Calculated properties

Compound  Space group  Theory  Result
Cr3 Si4 Ti2  P2_1/c, #14  DFT (r2SCAN)  largest magnetic moment from the spin density integrated over an atomic sphere 1.78 μ_B; E(best non-AM order) − E(best AM order) -45 meV per magnetic atom
Co2 Ni1 Pd1 Te6  R3, #146  DFT (r2SCAN)  magnetic moment at the Ni site 0.19 μ_B
Al3 Hf1 Zr12  P4/mmm, #123  DFT (r2SCAN)  volume per atom 21.6 Å^3/atom
La3 Pd1 Pt3  Imm2, #44  DFT (r2SCAN)  interband part of Im ε(ω) at a photon energy of 3 eV 16; interband part of Im ε(ω) at a photon energy of 5 eV 8.0
Hf1 N4 Ti1 Zr2  P2/m, #10  DFT (r2SCAN)  σ_abs/V for a small spherical nanoparticle in water at λ = 400–700 nm 59 μm²/μm³; σ_abs/V for a small spherical nanoparticle in water at λ = 700–1350 nm 1.3 μm²/μm³
Bi1 Br6 Fr2 Li1  Fm-3m, #225  r2SCAN+rVV10  energy offset between the first and second valence bands 0.15 eV
Ga2 Pd5 Yb1  I4/mmm, #139  DFT (r2SCAN)  Vzz(Ga) -3.79 ×10²¹ V/m²; ηQ(Ga) 0.00; size of the Ga NMR quadrupolar coupling CQ 15.7 MHz; highest ν_NQR(Ga) 7.84 MHz
Mn1 O3 Zn1  C2/m, #12  r2SCAN+U shifted to the HSE06 gap  index of refraction at 589 nm for light polarized 27° from the c-axis 2.49; RI at 589 nm (along b) 2.55; refractive index at 589 nm in a direction 12° from the a axis 2.61